{"formula": "Pca2₁ Hf0.5Zr0.5O2 with 6.25% Gd on cation sites, compensated by vacancies on 1.56% of O sites", "case": "biaxially strained (0%) (001) film, one Hf15Zr15Gd2O63 special quasi-random supercell, monodomain state, direction 1 the long axis and direction 3 the polar axis, with P measured from fluorite", "xc": "DFT-LDA", "remark": "not checked against measurements", "e33 [C/m2]": -1.60, "e31 [C/m2]": -0.96, "e32 [C/m2]": -1.50, "e15 [C/m2]": -0.11, "e24 [C/m2]": 0.72}
{"formula": "sodium- and aluminum-codoped wurtzite ZnO, with 16.7% and 16.7% of cation sites occupied, respectively", "case": "zero external stress, random alloy modelled by one Zn32Na8Al8O48 SQS, no domain walls", "xc": "DFT (r2SCAN)", "remark": "not checked against measurements", "e33 [C/m2]": 1.10, "e31 [C/m2]": -0.51, "e15 [C/m2]": -0.42, "e31,f piezoelectric coefficient of a substrate-clamped film [C/m2]": -1.10}